DFT results

Q: What does GW (G0W0@r2SCAN) give for In₇Te₁₀ in R32 (P = 6 GPa)?
A: The theoretical band gap is 1.53 eV.

Task: estimate the r²SCAN result for CoHf₄P in P4/mcc.
Answer: density of states within about 0.4 eV of the Fermi level 0.828 states/eV per atom

Task: estimate the PBEsol+D3(BJ) result for GeCl2F in I4/mmm (remark: doubtful: it includes the strain energy of another functional's geometry).
Answer: formation energy -1.25 eV per atom

Q: What does GGA-PBEsol give for Co₂Ga₃HfNi₂ in P4̄m2?
A: The formation energy is -0.43 eV per atom.

Task: estimate the GGA-PBEsol result for B2 PdAl in Pm-3m.
Answer: density of states within about 0.2 eV of the Fermi level 0.318 states/eV per atom, mean Fermi velocity 9.759 10⁵ m/s, shear modulus (Hill average) 55.52 GPa, Young's modulus (Hill average) 150.3 GPa, elastic constant C11 207.6 GPa and elastic constant C12 153.2 GPa

Task: estimate the GGA-PBEsol result for ordered Sn₀.₂₅Si₀.₇₅O₂ in C2.
Answer: mean electron effective mass 0.75 electron masses

Q: What does GW (G0W0@r2SCAN) give for MnC₁₈N₅H₁₆O₄ in P1̄ ([001] axis strained by +4.5%, remaining dimensions unchanged)?
A: The theoretical band gap is 3.41 eV.

Q: What does DFT-LDA give for Cu7Pb in I4/mmm?
A: The theoretical band gap is 0.00 eV.

Q: What does rVV10 give for alpha-CF₄ (P = 3 GPa)?
A: The mean electron effective mass is 0.65 electron masses.

Task: estimate the HSE result for GaMnNb in I4mm (remark: doubtful: it includes the strain energy of another functional's geometry).
Answer: formation energy 0.15 eV per atom

Q: What does PET-OMat-S (machine-learned potential) give for Cu₂InLuNi₂ in P4̄m2?
A: The lowest optical phonon at the zone centre (negative if imaginary) is 68.97 cm⁻¹.

Q: What does r²SCAN give for GeW₃ in Pm3̄n?
A: The Poisson's ratio (Hill average) is 0.296, the longitudinal speed of sound in a polycrystal is 5.233 km/s, the transverse speed of sound in a polycrystal is 2.819 km/s and the elastic Debye temperature is 377.1 K.

Task: estimate the r²SCAN result for Ta4Pd in I4/m (at 5 GPa).
Answer: lattice constant a 7.123 Å, lattice constant c 3.357 Å, density 16.19 g/cm³, mean distance to the nearest neighbour 2.795 Å, shortest distance from Ta to its first shell of neighbours 2.788 Å and longest distance from Ta to its first shell of neighbours 3.357 Å

Q: What does r2SCAN+rVV10 give for GaMgNiO₄ in Imma (remark: doubtful: it includes the strain energy of another functional's geometry)?
A: The formation energy is -2.09 eV per atom.

Q: What does r²SCAN give for Cu₂Ga₂HfZr in P6̄m2 (uniaxial [0001] strain of +1%)?
A: The mean transverse strain is -0.297 %.

Task: estimate the MACE-MPA-0 (machine-learned potential) result for Co₂Ga₄NiY in R3̄m (remark: without LO-TO splitting).
Answer: highest zone-center phonon frequency 221 cm⁻¹

Task: estimate the r2SCAN+SOC result for Au₂GaSn₂ in Cmc2₁ (uniaxial [010] strain of +2.4%).
Answer: volume 24.0 Å³ per atom

Task: estimate the PET-OMat-S (machine-learned potential) result for AlFe₄GaLa₄ in C2.
Answer: lowest optical phonon at the zone centre (negative if imaginary) 59.00 cm⁻¹

Task: estimate the PET-OMat-S (machine-learned potential) result for Mo₆NbTa₂ in C2/m.
Answer: lowest optical phonon at the zone centre (negative if imaginary) 129.3 cm⁻¹

Q: What does GGA-PBEsol give for B₃TaTiV in Imm2 (in the unit cell of VTiTaC₃)?
A: The theoretical band gap is 0.00 eV.

Task: estimate the r²SCAN result for Cu₄Ni₃Rh in I4/mmm (P = 10 GPa).
Answer: lattice constant a 3.507 Å, lattice constant c 14.20 Å, density 10.14 g/cm³, mean distance to the nearest neighbour 2.455 Å, shortest distance from Cu to its first shell of neighbours 2.446 Å and longest distance from Cu to its first shell of neighbours 2.542 Å

Task: estimate the rev-vdW-DF2 result for In₂Se₃Ti in P2₁/m.
Answer: volume 24.9 Å³ per atom

Task: estimate the HSEsol result for Ca3YNP2 in Immm (on the lattice of Ca3LaNP2).
Answer: theoretical band gap 1.39 eV

Q: What does r²SCAN give for Se₅Ta₂ in C2/c (remark: doubtful: the gap is so narrow that the bands may be inverted)?
A: The hole mass (harmonic mean over directions) is 0.204 m_e.